Calculated properties

DFT (PBE) predicts that Sn5Sb (Cm) has a calculated VBM–CBM gap of 0.00 eV.
DFT (r2SCAN) predicts that a neutral Ge-on-Si antisite in Ge3Si (P3m1) (36-atom cell, Ge-rich) (remark: doubtful: it includes the strain energy of another functional's geometry) has an E_f of 0.11 eV.